DFT results

Compound	System	Method	Remark	Result
F-covered α-cristobalite SiO<sub>2</sub>(101), 4.9 F per nm²	ligand transfer F* + Hacac → acac* + HF, which hands acac to a top Si atom (originally bonded to 3 O and 1 F), simulation cell with a 1.63 nm² cross-section parallel to the surface	transition-state theory on ωB97M-V//r2SCAN+rVV10 with a CCSD(T) cluster correction	r2SCAN+rVV10 missed its lab check on barriers; the products lie above the transition state	log10 of the gas-surface reaction rate per open site in s⁻¹ at 1 Torr and 150 °C, gas phase as the initial state -10.1; log10 of the gas-surface reaction rate per open site in s⁻¹ at 1 Torr and 250 °C, gas phase as the initial state -8.3; log10 of the gas-surface reaction rate per open site in s⁻¹ at 1 Torr and 350 °C, gas phase as the initial state -7.0; log10 k<sub>ads</sub>→TS (s⁻¹) at 150 °C, adsorbed state as reactant -3.8; log10 k<sub>ads</sub>→TS (s⁻¹) at 250 °C, adsorbed state as reactant -0.8; log10 k<sub>ads</sub>→TS (s⁻¹) at 350 °C, adsorbed state as reactant 1.2
otherwise H-passivated Si(001)-(2 × 1) surface	reaction Si3H8(g) → Si3H7* + H* (dissociative adsorption) at the two atoms of one dimer (bare Si and bare Si), calculated in a cell of 2.36 square nanometers	transition-state theory on rev-vdW-DF2//r2SCAN+rVV10	r2SCAN+rVV10 missed its lab check on barriers	common logarithm of the reaction rate in s⁻¹ per open site under 1 Torr of reactant gas at 400 °C 3.3; common logarithm of the reaction rate in s⁻¹ per open site under 1 Torr of reactant gas at 600 °C 2.5; common logarithm of the reaction rate in s⁻¹ per open site under 1 Torr of reactant gas at 800 °C 2.1; common logarithm of the reaction rate in s⁻¹ per open site under 1 Torr of reactant gas at 1000 °C 1.9; log10 surface reaction rate constant (s⁻¹, from the adsorbed state, 400 °C) 11.3; log10 surface reaction rate constant (s⁻¹, from the adsorbed state, 600 °C) 11.5